stishovite (SiO₂) in P4₂/mnm, (100) face, 6.3 Å thick film by SevenNet-l3i5 (machine-learned potential) → γ_surf 1.1 J/m2; vs lab value: SiO2 (amorphous): mean surface energy = 0.26 J/m² (siloxane (Si-O-Si) surface)
Ge2SiN4 in Pm, Al substituting for Ge (site 2 of 4), 1 in 8 by PBEsol+D3(BJ) (remark: doubtful: it includes the strain energy of another functional's geometry) → ΔE_sub -0.8 eV
Si by DFT-PBEsol → polycrystalline shear modulus in the Voigt-Reuss-Hill approximation 61.23 GPa, Hill-averaged Young's modulus 150.8 GPa, C11 156.2 GPa, C12 62.36 GPa, C44 73.17 GPa, Poisson's ratio (Voigt–Reuss–Hill average) 0.232; vs lab value: shear modulus = 68.9 GPa, Young's modulus = 169 GPa (single crystal, bulk crystal), C11 = 165.7 GPa (single crystal, 298 K, adiabatic), C12 = 65.23 GPa (single crystal, 298 K), C44 = 80 GPa (cubic), Poisson's ratio = 0.279
CoCu in Pmmn by PET-OMat-S (machine-learned potential) → volume per atom 11 Å³ per atom